Computed values

r²SCAN gives Sr2InSi2 (space group P4/mbm) a NN Si–Si separation of 2.36 Å, a distance between the nearest indium and silicon atoms of 3.00 Å and a distance between the nearest strontium and silicon atoms of 3.26 Å.